Simulation summary

Calculations on hexagonal Hf₂Ru₂SiGe [P6̄m2] (2/2 SL) with DFT-HSE06 yield a cell volume per atom of 16 Å³ per atom.

Calculations on rhombohedral ZnCdSe₂ [R3m] (2/2 SL) with PET-MAD-S 1.6 (machine-learned potential) yield a cell volume per atom of 26 Å³ per atom.